Simulation summary

## gas-phase formation of IrCl2I and SiH2ClI from IrCl3 and SiH2I2 via ligand exchange
ωB97M-V//ωB97X-D3(BJ) results
remark: not checked against measurements; strong spin-orbit coupling is left out
transition-state enthalpy relative to the separated reactants at 298 K for the triplet pathway: -49.8 kJ mol⁻¹

## formation of Ni(C2H5)I(PF3)3 from Ni(PF3)3 and CH3CH2I by gas-phase oxidative addition
ωB97M-V//ωB97X-D3(BJ) results
remark: this method missed its lab check on activation energies; backside and radical paths weren't searched
enthalpy barrier at 298 K with respect to the free reactants on the singlet potential energy surface: 60.2 kJ mol⁻¹

## gas-phase protolysis Ir(CH2CHCHCH2)Cp + HCl → Ir(CH2CHCHCH2)Cl + CpH
ωB97M-V//ωB97X-D3(BJ) results
remark: this method missed its lab check on activation energies
enthalpy barrier at 298 K with respect to the free reactants on the singlet potential energy surface: 120.7 kJ mol⁻¹

## gas-phase reaction SiH3N(CH3)2 + (CH3)3CNH2 → SiH3NHC(CH3)3 + HN(CH3)2
PW6B95-D3(BJ)//ωB97X-D3(BJ) results
remark: the same calculation in ωB97M-V missed its lab check on activation energies
enthalpy barrier at 298 K with respect to the free reactants on the singlet potential energy surface: 103.7 kJ mol⁻¹

## gas-phase oxidative addition Ir(hfac)(CO)2 + CH3CH2I → Ir(C2H5)(hfac)I(CO)2, hfac = 1,1,1,5,5,5-hexafluoropentane-2,4-dionate, hfac: hexafluoroacetylacetonate
PBE0-D3(BJ)//ωB97X-D3(BJ) results
remark: the same calculation in ωB97M-V missed its lab check on activation energies; backside and radical paths weren't searched
enthalpy barrier at 298 K with respect to the free reactants on the singlet potential energy surface: 138.8 kJ mol⁻¹

## the gas-phase abstraction W(CH3)6 + O → W(CH2)(CH3)5 + OH
PBE0-D3(BJ)//ωB97X-D3(BJ) (ωB97X-V for some structures) results
remark: the same calculation in ωB97M-V missed its lab check on activation energies
transition-state enthalpy relative to the separated reactants at 298 K for the triplet pathway: -19.1 kJ mol⁻¹

## ligand exchange Ti(CH3CH(CH3)O)4 + Si2H6 → TiH(CH3CH(CH3)O)3 + CH3CH(CH3)OSiH2SiH3 in the gas phase
PW6B95-D3(BJ)//ωB97X-D3(BJ) results
remark: not checked against measurements; the saddle lies below the separated products
enthalpy barrier at 298 K with respect to the free reactants on the singlet potential energy surface: 36.3 kJ mol⁻¹

## the gas-phase protolysis WCl5 + CH3C(O)OH → W(CH3C(O)O)Cl4 + HCl
ωB97M-V//ωB97X-D3(BJ) results
remark: this method missed its lab check on activation energies; part of the path wasn't followed, so the barrier may be higher; strong spin-orbit coupling is left out
ΔH‡(298 K) relative to separated reactants on the doublet surface: -12.4 kJ mol⁻¹